| Crystal | Functional | Remark | Reaction energy E_rxn, non-interacting separate adsorbates [eV] |
|---|---|---|---|
| *MoO(CH₃)Cl → *MoO(CH₃) + *Cl over Mo(110) | rev-vdW-DF2 | this method puts whole depositions too far uphill | -0.58 |
| *CHC → *C2 + *H over Ir(111) | rev-vdW-DF2 | not checked against measurements | 0.69 |